Calculations on the reaction cyclo[CH(Si)CHCHCHCH]* → (Cp)* + Si* on Si-terminated TaSi2(10-12) with optB88-vdW//rev-vdW-DF2 (remark: not checked against measurements) yield a surface reaction energy ΔE, each adsorbate in its own cell of 0.25 eV.

Calculations on an isolated pair of neutral Lu and Tl atoms (lowest electronic state found, classical scattering by the repulsive part of the potential, by centre-of-mass energy) with scalar-relativistic MP2 (remark: not checked against measurements) yield a transport cross-section σtr at E = 100 eV of 5.77 Å² and a transport cross-section σtr at E = 300 eV of 3.74 Å².

Calculations on titanium substituted for silicon at the (101) twin boundary in C54-structured TiSi2 (most stable site, one antisite atom per 0.80 nm², with a the shortest axis and c the longest) with r2SCAN meta-GGA yield a nearest-neighbour Ti-Si distance of the antisite atom of 2.52 Å, a d_min(Ti-Ti) from the antisite atom of 2.67 Å, a Bader partial charge of the Ti antisite defect atom of 0.96 e, a Ti-antisite magnetic moment (Hirshfeld) of 0.00 Bohr magnetons and a Voronoi atomic volume of the antisite Ti atom of 14.5 Å^3.

Calculations on the reaction O-SiH3* + NH2 → O-SiH2* + NH3 (hydrogen abstraction by a radical; following O-H* + SiH3(NiPr2) → O-SiH3* + HNiPr2; the grafted Si is bonded to one O of the surface) on α-cristobalite SiO2(101) with 4.9 single silanols per nm² (1.63 nm² cell) with transition-state theory on HSE06-D3(BJ)//r2SCAN+rVV10 with a ωB97M-V cluster correction (remark: not checked against measurements; depends by tenths of an eV on whether the radical is hydrogen-bonded; depends on whether the radical takes a hydrogen bond) yield a common logarithm of the rate coefficient in s⁻¹ for reaction from the adsorbed state at T = 300 °C of 8.1 and a common logarithm of the rate coefficient in s⁻¹ for reaction from the adsorbed state at T = 400 °C of 8.6.

Calculations on the reactant complex of the gas-phase abstraction Ru(dmbd)(CO)3 + OH → Ru(CH3C(CH2)C(CH2)CH2)(CO)3 + H2O (doublet; dmbd: 2,3-dimethylbutadiene) with r2SCAN-D4//ωB97X-D3(BJ) (remark: not checked against measurements) yield a ΔH(298 K) relative to separated reactants of -69.4 kJ/mol.

Calculations on Mo_2/Si(100)-p(2×2), clean, asymmetric dimers with r2SCAN+rVV10 (remark: this method missed its lab check; reactions weren't searched for, so a lower one may exist) yield an energy of the configuration with broken surface bonds relative to the lowest-energy intact one of -0.26 eV.

Calculations on gaseous MoCpH(CO)3 (name: tricarbonyl(cyclopentadienyl)hydridomolybdenum) with ωB97M-V//ωB97X-D3(BJ) yield a C 2p character of the excess-electron orbital in the rearranged anion of 54 %, a Mo 4d character of the excess-electron orbital in the rearranged anion of 19 %, an O 2p character of the excess-electron orbital in the rearranged anion of 11 %, a H 1s character of the excess-electron orbital in the rearranged anion of 6 %, a contribution from outside the free atoms' occupied shells to the added electron's orbital in the rearranged anion of 5 % and a root-mean-square radius of the orbital occupied by the excess electron in the rearranged anion of 2.3 Å.

Calculations on interstitial Co in amorphous HfO2 (charge 0, mean over cells) with r2SCAN meta-GGA (remark: a learned potential made the glass) yield a Bader charge of Co in the initial-state minimum before the hop of 0.41 e, a total magnetization at the starting point of the migration path of 1 Bohr magnetons, a shortest interatomic distance to Co in the initial state of migration of 1.96 Å and an E_strain of the glass (initial state of migration) of 1.04 eV.

With harmonic transition-state theory on r2SCAN+rVV10//rev-vdW-DF2, we obtain for the decomposition of surface-bound O2 to 2 surface-bound oxygen atoms on Rh(211) already carrying 16.9 O per nm² (1.07 nm² cell) (remark: the same calculation in rev-vdW-DF2 missed its lab check on clean surfaces' barriers; the surface itself rearranges; an adsorbed state may be short-lived; the layer has a lower arrangement that the search missed; the energy of spin polarization is rev-vdW-DF2's; may include a further rebuilding of the surface; the layer is metastable; the products may have a lower form, or attract; the slab's lower magnetic state isn't used) a log10(k_rev/s⁻¹) at 300 °C, per site at unit coverages of 7.6.

With DFT (PBEsol), we obtain for AlN in the NaCl (B1) structure containing 16.7% zinc and 16.7% zirconium on the metal sites (stress-free, one quasi-random Al32Zn8Zr8N48 cell) (remark: not checked against measurements) a unit-cell edge length a of 4.212 Å.

With transition-state theory on rev-vdW-DF2//r2SCAN+rVV10, we obtain for HfCl4 adsorbed on a full inhibitor layer of butylamine (bound by BuNH2 → C4H10N* + ½ H2; 2.5 per nm²) on bare Ru(0001) (1.57 nm² cell) (remark: not checked against measurements; with estimated vibrations) an Arrhenius E_des for intact molecular desorption at 250 °C of 0.75 eV, a log10 of the rate coefficient for molecular desorption in s⁻¹ at 150 °C of 8.6, a log10 of the rate coefficient for molecular desorption in s⁻¹ at 250 °C of 10.4 and a log10 of the rate coefficient for molecular desorption in s⁻¹ at 350 °C of 11.5.

Calculations on (Nb, N) co-substituted perovskite SrTiO3 (1 Nb on Ti sites and 1 N on O sites per 8 formula units) (lowest arrangement found, stress-free, space group P1, pseudocubic axes a ≤ b ≤ c, single domain at 0 K and fixed strain) with DFT (PBEsol) (remark: the same calculation in r2SCAN+rVV10 missed its lab check; a very soft mode makes the permittivity uncertain along one axis; the cell is polar, so this may be a frozen ferroelectric's response; omits the quantum motion that keeps real SrTiO3 non-polar) yield a min. principal dielectric constant (static) of 80.1, a second-largest eigenvalue of the total (electronic + ionic) dielectric tensor of 144 and a max. principal static k-value of 264.

Calculations on SiHN(CH3)2(ads) → SiN(CH3)2(ads) + H(ads) on the W(110) surface with rev-vdW-DF2 yield a silicon-hydrogen distance in the activated complex (bond being broken) of 1.95 Å, an imaginary frequency of the transition state (magnitude, rigid slab) of 418 cm^-1 and a net charge on the adsorbate at the saddle point (Bader partitioning) of -0.33 e.

Calculations on gaseous CrBr3⁺ (cation of: chromium tribromide) with ωB97M-V//ωB97X-D3(BJ) (remark: a ground state's spin is unsure; spin-contaminated) yield a ground-state spin multiplicity (2S + 1) of 3.

Calculations on Ir-site Rh in amorphous Ir45Ta55 (mean over sites) with r2SCAN meta-GGA (remark: a learned potential made the glass) yield a q_Bader(Rh) of -0.86 e, a Rh Bader volume of 16.9 Å^3, a magnetic moment per Rh atom of 0.0 Bohr magnetons and a nearest-neighbour distance from Rh of 2.62 Å.

With PBEsol on HSE06 geometries, we obtain for a tungsten interstitial in 4H-SiC (4H polytype, charge +3, spin 1/2, about Cs symmetry, nucleus: Si with 4 C at 1.77 to 2.04 Å and 1 W at 2.33 Å, 2.33 Å from the atom with the most spin, mean of 2 alike) a spin-up minus spin-down electron count in the atom's Voronoi cell of 0.033 electrons.